Computed values

compound  space group  case  method  remark  result  experiment
anatase-type SnO$_{2}$  -  +3% strain along [001], no Poisson relaxation  LDA  -  static dielectric constant 9.5  unstrained SnO2 (P42/mnm): static permittivity = 9 (ceramic)
NaBiTi2O6  C2/m  -  LDA  doubtful  hole effective mass (harmonic mean over directions) 1.434 m0  -